Simulation summary

At the r²SCAN with a full core hole level, an O atom (neighbours Ga at 1.84 Å (which has 4 O), In at 2.10 Å (5 O), In at 2.18 Å (6 O)) in amorphous In-Ga-Zn oxide (In:Ga:Zn = 2:3:1) (defect-free, quenched sample 8, 1 eV broadening, energy scale calibrated to ZnO's measured peak) (remark: not checked against measurements; a learned potential made the glass) shows a maximum cross-section σ_max of the 1st of 4 O K-edge absorption peaks of 1.25 Mb, a σ_abs at O K-edge peak 2 of 4 of 0.64 Mb, a photoabsorption cross-section σ at the 3rd of 4 O K-edge peaks of 0.72 Mb and an absolute height of the 4th of 4 oxygen K-edge XAS peaks of 0.45 Mb.
At the r2SCAN level, Mg on Si's site next to interstitial F in 4H-SiC (P63mc) (4H polytype, charge 0, Cs symmetry, local vibrational mode: the 6th highest of 6, in a phonon gap) shows a squared amplitude of the normalized mass-weighted eigenvector on a C atom 1.45 Å from the defect F of 0.29, a KE(defect Mg)/KE(mode) of 0.25, a squared amplitude of the normalized mass-weighted eigenvector on a C atom 2.17 Å from the defect Mg of 0.10, a KE(defect F)/KE(mode) of 0.10 and a vibration angle of the defect's Mg atom with respect to the c-axis of 22 deg.
According to HISS, a Te–Bi defect pair (Te_Si–Bi_Si) in elemental silicon (spin state with total moment 0 μB for defect charge +3 and 1 μB for defect charge +2) (remark: one charge is never the lowest (negative U); the pair isn't bound at some charges) has a mass-weighted displacement ΔQ between charge states +3 and +2 of 3.20 amu^½ Å and a peak atomic displacement for the +3/+2 charge-state pair of 0.24 Å.
According to r²SCAN on HSE06 geometries, a Hf–Hf defect pair (Hf_Si–Hf_Si) in beta-trisilicon tetranitride (charge -1, spin 1/2, about C1 symmetry, nucleus: N with 2 Si at 1.67 to 1.68 Å and 1 Hf at 2.02 Å, 2.02 Å from the atom with the most spin) has a quadrupolar coupling constant C_Q for nitrogen-14 of 1.40 MHz and a Voronoi atomic spin population ρ of 0.058 electrons.
At the r²SCAN on HSE06 geometries level, Cd on a lattice site (Cd_C) in carbon (Fd-3m) (charge +1, spin 3/2, about Td symmetry, nucleus: C with 4 C at 1.54 to 1.56 Å, 2.55 Å from the atom with the most spin, mean of 12 alike) (remark: in a test radical the isotropic part was over 25% off the all-electron value) shows a ¹³C Fermi contact term a of 3.37 MHz and an axial component b of the carbon-13 hyperfine tensor (A∥ = a + 2b) of -0.38 MHz.
At the r2SCAN level, a Ga atom (bonded to 4 O at 1.79 to 1.87 Å) in amorphous Ga-Zn oxide (Ga:Zn = 2:1) (defect-free, quenched sample 5) (remark: such values missed their lab check; a learned potential made the glass) shows a ⁷¹Ga quadrupole coupling C_Q (eQV_zz/h) of -19.9 MHz and an asymmetry parameter η of the electric field gradient tensor of 0.49.
According to r2SCAN, a vacancy–F defect pair (V_Zn–F_O) in zinc monoxide (spin state with total moment 1 μB for defect charge 0 and 0 μB for defect charge -1) (remark: this method missed its lab check) has a (0/−1) acceptor level above the valence band of 0.27 eV and a (0/−1) acceptor level below the conduction band of 0.99 eV.
According to rev-vdW-DF2, cyclo[C(CH3)(SiI)CHCHCHCH](ads) → MeCp(ads) + SiI(ads) on HfSi(210) with Si termination (b < c < a setting) (remark: not checked against measurements) has a reaction energy with each species adsorbed separately of -0.44 eV.
According to ωB97M-V//r²SCAN+rVV10, the reaction O-SiH2(NHtBu)* + H2O → O-SiH2(OH)* + tBuNH2 (co-reactant's ligand exchange; following O-H* + SiH2(NHtBu)2 → O-SiH2(NHtBu)* + tBuNH2; the grafted Si is bonded to two O of the surface) on hydroxylated monoclinic HfO2(-111) with 2.3 terminal and 2.3 bridging OH/nm² (1.31 nm² surface cell) (remark: r2SCAN+rVV10 missed its lab check on barriers; a higher saddle may lie on the way; other bonds change too; the barrier may be largely the molecule's release from another site) has a reverse activation barrier measured from the adsorbed final state of 1.84 eV.
According to r²SCAN+rVV10, B-doped anatase TiO2 (3 B substituting for Ti and 1 interstitial B per 12 formula units) (space group P1, fully optimized lattice, most stable atomic arrangement found) (remark: not checked against measurements) has a smallest lattice constant of 3.747 Å, a median of the lattice constants a, b and c of 3.790 Å, a largest of the lattice constants a, b and c of 9.744 Å, a V/Z of 34.58 Å³ and a maximum deviation of the atoms from their ideal crystallographic positions of 1.29 Å.
According to r²SCAN on HSE06 geometries, a vacancy–Ge defect pair (V_O–Ge_Zr) in monoclinic zirconium oxide (charge +1, spin 1/2, on the O site with 3 Zr at a mean 2.09 Å, about C1 symmetry, nucleus: Ge with 4 O at 1.82 to 2.09 Å, part of the defect and with the most spin) (remark: this charge is never the stable one) has a nuclear quadrupole coupling constant C_Q of ⁷³Ge of 26.6 MHz and a Voronoi atomic spin population ρ of 0.461 electrons.
According to r2SCAN, a Zn atom (bonded to 4 O at 1.92 to 2.08 Å) in amorphous 1:3:6 indium-gallium-zinc oxide (defect-free, melt-quenched sample 5) (remark: such values missed their lab check; a learned potential made the glass) has a ⁶⁷Zn quadrupole coupling C_Q (eQV_zz/h) of 22.2 MHz and an asymmetry parameter η of the electric field gradient tensor of 0.40.
According to r²SCAN ΔSCF on r²SCAN+rVV10 geometries, a Si atom (in H2IO3Si; bonded to H, O and I, and to O of the surface) of the adsorbed product of the step O-SiH2I* + O3 → O-SiHI(OOOH)* (earlier: SiH2I2 binds at O-H and loses I as HI) on α-cristobalite SiO2(101) with 4.9 single silanols per nm² (coverage 0.61 per nm²) (remark: its lab check passed, but had no case like this; the product may have lower forms) has a Si 2p3/2 core ionization energy (relative to the vacuum level of the surface with no adsorbate, calibrated using one experimental peak) of 108.40 eV, a Si 2p3/2 BE shift from the substrate signal of -0.24 eV, a Si 2p3/2 core-level shift excluding final-state screening, relative to the same line of the substrate of 0.17 eV and a Si 2p3/2 core-level shift from the substrate line (final-state part only) of -0.41 eV.
At the HSE06 on r²SCAN geometries level, an O atom (bonded to 3 In and 1 Zn at 2.09 to 2.22 Å) in amorphous In-Zn-O with In:Zn = 1:1 (defect-free, melt-quenched sample 6) (remark: such values missed their lab check; a learned potential made the glass) shows a ¹⁷O QCC (C_Q) of -3.30 MHz.
According to PBE0-D3(BJ)//ωB97X-D3(BJ), the Ta((CH3)3CN)(N(CH3)2)3 + Si2H6 → Ta(SiH3NC(CH3)3)(N(CH3)2)3(SiH3) addition channel in the gas phase (remark: not checked against measurements; a lower saddle may exist) has a Δ‡H at 298 K (singlet PES, referenced to separated reactants) of 110.8 kJ/mol.
At the B3LYP-D4/C-PCM with 12 explicit outer waters level, aqueous [Y(HSO4)(H2O)8]²⁺ (tricapped trigonal prismatic, singlet, ligand bound by 1 sulfuryl O, protonated at sulfuryl O; ligand, in any protonation state: sulfate) shows a mean Y–O(sulfuryl) bond length of 2.432 Å, a mean Y–O(water) bond distance of 2.468 Å, a count of donated hydrogen bonds to outer-sphere water of 13 and a total number of HBs accepted from the outer solvating waters of 5.